Simulation summary

r2SCAN run on w-GaN:La with La at 8.33% of cation sites, (0001) epitaxial film, -2% biaxial strain, alloy modeled by one Ga44La4N48 SQS (remark: not checked against measurements) finished: clamped static relative permittivity perpendicular to the c axis = 10.71, static dielectric tensor component ε33 at fixed strain = 12.30